1. Y-Pd-Ni-In compound YPdNiIn, slab cut parallel to the (110) plane, about 9 Å thick: TASK work function Φ 2.91 eV